Lu3Pd2Ga9 (Immm), (100) face
functional: DFT-PBEsol
work function Φ: 4.30 eV

Ag8In3 (C2/m), (111) surface
functional: DFT-r2SCAN
work function Φ: 4.21 eV

IrZn4 (I4/m), (121) surface
functional: DFT-PBEsol
work function Φ: 4.68 eV

Ba3Mg2Bi4 (C2/m), (001) face
functional: r2SCAN+rVV10
work function Φ: 3.33 eV

Sr4(CN2)N2 (Pnma), (001) face
functional: DFT-r2SCAN
work function Φ: 2.14 eV

NaHgGe (P21/c), (11-1) face
functional: DFT (LDA)
work function Φ: 3.89 eV

Hf2In (I4/mcm), (101) surface
functional: DFT-r2SCAN
work function Φ: 4.00 eV

ScNi (Pm-3m), (221) face, no spin
functional: DFT-r2SCAN
work function Φ: 3.37 eV